RhCp(CO)2 adsorbed on Rh(111) precovered with 12.7 H per nm², periodic surface cell of 1.57 square nanometres / optB88-vdW//rev-vdW-DF2 (remark: the same calculation in rev-vdW-DF2 missed its lab check on clean surfaces; it may split as it lands) / coverage-induced change in adsorption energy from the clean surface (positive if weaker) 0.59 eV
gas-phase reaction SnMe3(OEt) → SnMe3(OH) + C2H4 / ωB97M-V//PBE0-D3(BJ) (remark: not checked against measurements) / ΔrH(298 K) 54.7 kJ mol⁻¹ / ΔGr at 298 K and 1 bar 6 kJ mol⁻¹ / ΔGr at 500 K and 1 bar -29 kJ mol⁻¹ / ΔGr at 700 K and 1 bar -64 kJ mol⁻¹
hydroxylated wurtzite ZnO(0001), with 5.6 bridging OH per nm², band of the bend of OH bonded to three Zn (mixed with the bend of OH bonded to Mo and Zn; the lower in wavenumber of 2 such; one mode per cell) at the reacting site after the step O-H* + MoO2Cl2 → O-MoO2Cl* + HCl, 1.1 nm² cell / PBEsol (remark: not checked against measurements; the slab has an unscreened polarization field; the product may have lower forms; rough, from few k-points) / in-plane IR intensity per cell (x + y) 30 km/mol
reaction Ti(CH3CH(CH3)O)4(g) + 2 SiH3N(CH3)2(g) → TiSi2(s) + 4 CH3C(CH3)O(g) + 2 CH3NCH2(g) + 6 H2(g) / ωB97M-V with measured sublimation enthalpies and rev-vdW-DF2's formation energy of the solid (remark: this method missed its lab check) / 298 K reaction enthalpy 6.87 eV
amorphous indium zinc oxide with an atomic In:Zn ratio of 1:1, O atom (bonded to 3 In and 1 Zn; 3.29 Å from the defect) at interstitial H (charge -1; as H on metal; nearest metals Zn at 1.8 Å, In at 1.9 Å, Zn at 2.0 Å, Zn at 3.0 Å and In at 3.1 Å) / LAK on r2SCAN geometries (remark: such values missed their lab check; a learned potential made the glass; it may ionize in a larger cell; usually not the lowest form at this charge) / NQCC C_Q for ¹⁷O -2.17 MHz
SiHCH2CHCH2* dissociation to SiCH2CHCH2* + H* on the NiSi(111) surface exposing both Ni and Si / RPBE//rev-vdW-DF2 (remark: not checked against measurements; the surface itself rearranges; a pose that displaces a surface atom is lower) / ΔE_rxn (species adsorbed separately) -0.19 eV
monoclinic hafnium(IV) oxide, oxygen interstitial (O_i), charge state 0, 3-fold coordinated O site, C1 symmetry / r2SCAN / bond length r(O–O) in the defect center 1.483 angstrom / total spin magnetic moment 0 μB
[Co(H2O)6]^3+ + H2PO4^- <=> [Co(H2PO4)(H2O)5]^2+ + H2O (aqueous), ligand, in any protonation state: phosphate / PBE0-D3(BJ)/SMD//B3LYP-D4 with 12 explicit outer waters (remark: the same calculation in ωB97M-V/SMD missed its lab check; the method's mean absolute error on like measurements is 2.2 log units; a structure keeps a stray imaginary mode) / log K for binding at 25 °C 3.2
a shorted capacitor of wurtzite Al0.75Sc0.25N (0001) between Zr-ended ZrB2(0001) electrodes, 8 cation planes thick, ordered alloy with zigzag chains of the rarer cation, AlB2-type ZrB2 strained to fit the film, abrupt single-domain model / HSE06 band edges on the r2SCAN+rVV10 line-up (remark: this method missed its lab check; carriers spilled into the film in r2SCAN+rVV10, so barriers and fields reflect a pinned band edge, not the interface) / EC − EF at the interface that the polarisation points away from 0.33 eV / Schottky barrier for electrons ΦBn (P toward the contact) 2.32 eV / EF − EV at the interface that the polarisation points away from 4.87 eV / depth of the valence-band maximum below the electrode Fermi level (P toward the interface) 2.88 eV
gaseous Cr(acac)⁺, quintet, cation of: (acetylacetonato)chromium / ωB97X-D3(BJ) / ZPE correction 3.098 eV
the gas-phase reaction CH3C(O)OH + cyclo[CH2SiH2CH2SiH2] → CH3SiH2CH2SiH2OC(CH3)O, second reactant: a molecular model of a carbosilane ring of two Si; surface modeled: a low-k organosilicate / r2SCAN-D4//ωB97X-D3(BJ) (remark: not checked against measurements) / reaction enthalpy ΔHr (298 K) -174.7 kJ mol⁻¹
InGaZnO4 (P2/m), vacancy of Zn, Ga and Zn ordered in rows, charge -1, spin 1/2, about Cs symmetry, nucleus: O with 3 In at 2.20 to 2.21 Å, with the most spin / DD-PBE0 on HSE06 geometries (remark: this charge is never the stable one) / a_iso(¹⁷O) -51.1 MHz / axial component of the ¹⁷O hyperfine tensor, (A∥ − A_iso)/2 -124 MHz / electric quadrupole interaction constant eQV_zz/h of O-17 -13.7 MHz / local spin population from Voronoi analysis 0.839 electrons
Cu (Fm-3m), adsorbed atomic N on the (111) surface, unreconstructed, with the B step (close-packed, with a triangular microfacet), on the vicinal (332) surface with terraces 11.7 Å wide, one N per 7.6 Å of step, with N at the step, bonded to 1 Cu of the step's foot, 2 Cu of the step's edge and 2 Cu of the terrace / PBEsol (remark: converged only to about 0.04 eV) / change in work function (Φ − Φ_clean) 0.14 eV
the reaction MoOCl4* + SiCl3* → MoOCl3* + SiCl4* on Si-terminated Mo3Si(110) / optB88-vdW//rev-vdW-DF2 (remark: the same calculation in rev-vdW-DF2 missed its lab check) / ΔE‡ from the separately adsorbed reactants 0.77 eV
AlCl2F(ads) → AlCl2(ads) + F(ads) on Al-terminated γ-TiAl(110) / rev-vdW-DF2 (remark: this method missed its lab check) / activation energy from the adsorbed reactant 0.59 eV / ETS relative to the gas-phase reactant -1.53 eV
gas-phase DEA reaction TaCl4(OSiH3) + e⁻ → TaCl3(OSiH3) + Cl⁻ / r2SCAN-D4//ωB97X-D3(BJ) (remark: not checked against measurements) / reaction threshold energy from thermochemistry at 0 K 0.42 eV
theta-tantalum(III) nitride, hydrogen interstitial (H_i), most stable configuration on the diffusion path / PBEsol (remark: not checked against measurements) / relaxation volume 2.4 Å^3
tetragonal Ni2CaAs2 (No. 139), DFT-r2SCAN optimised crystal structure / LAK + Boltzmann transport with a constant relaxation time (remark: the same calculation in r2SCAN missed its lab check on Hall coefficients for a constant mean free path) / low-field ordinary Hall constant at 295 K for a field applied along the a direction (positive if hole-like) 1.12 ×10⁻¹⁰ m³/C / RH (ordinary, B → 0, B ∥ c, T = 295 K, negative if electron-like) -0.471 ×10⁻¹⁰ m³/C / directional mean of the ordinary Hall coefficient for ωcτ ≪ 1 at 295 K (RH < 0 for electrons) 0.592 ×10⁻¹⁰ m³/C
SiO2 on Si(111), O atom (bonded to 2 Si at 1.60 to 1.72 Å with an angle of 129°; 2.3 Å from the defect's centre; 1.0 Å into the amorphous SiO2 from the interface) at interstitial H (charge -1; 0.5 Å into the amorphous SiO2 from the interface) in a stack / HSE06 ΔSCF (remark: atoms' shifts narrowly missed their lab check; one small model of the interface) / O 1s binding energy shift with respect to the same atom without the defect -1.22 eV
the gas-phase dissociation ZrCp(NH2)3 → ZrCp(NH2)2 + NH2 / r2SCAN-D4//ωB97X-D3(BJ) (remark: not checked against measurements) / bond dissociation energy (BDE) at 0 K 3.86 eV
clean Ru(0001) surface, methoxo(methyl)bis(methylcyclopentadienyl)hafnium adsorbed on a full inhibitor layer of bis(dimethylamino)dimethylsilane (bound by SiMe2(NMe2)2 → SiC6H17N2* + ½ H2; 1.9 per nm²), less one molecule per cell,, 1.57 nm² periodic slab model / rev-vdW-DF2//r2SCAN+rVV10 (remark: not checked against measurements) / molecular ΔE_ads (negative for binding) -1.14 eV
cubic Al2Pd (No. 225) / RPBE (remark: not checked against measurements) / Drude plasma frequency squared, (ħω_p,D)² 67.4 eV²
TS2 for Si–N bond cleavage in Si(NHSiH3)3–NH2 (silicon nitride cluster model) by OH⁻ in water, 3 further explicit waters, etchant at 1 mol/L, associative path; at this point: H transfer / B3LYP-D4/C-PCM / Si-N bond distance (bond to the leaving group) 1.910 angstrom / unsigned wavenumber of the imaginary mode 884 cm⁻¹
L12 scandium trialuminide, zirconium-on-scandium substitution (Zr_Sc) / r2SCAN (remark: not checked against measurements) / triply degenerate eigenvalue of the elastic dipole tensor (> 0 for dilatation of the crystal) -0.2 eV